First-principles data

## HfWN2 [P-6m2], (11-20) slab, thickness t = 3.7 Å
PBE results
electron work function: 3.07 eV

## MgSnO2 [Pm], In at the Mg position (InMg) (site 2 of 3), 1 of 6 replaced
r2SCAN+rVV10 results
total magnetization of the cell: 1 μ_B
maximum atom-resolved spin moment: 0.079 μ_B

## CsNbF6 [R-3], (11-20) slab, thickness t = 12.0 Å
PBEsol results
mean NN distance: 2.047 Å
film thickness (nucleus to nucleus): 10.82 Å
minimum distance between any two atoms: 1.890 Å

## NbWTe4 [P-6m2], neutral Nb-on-W antisite (NbW), relative to the pure elements, supercell of 24 atoms
rev-vdW-DF2 results
E_f: -1.20 eV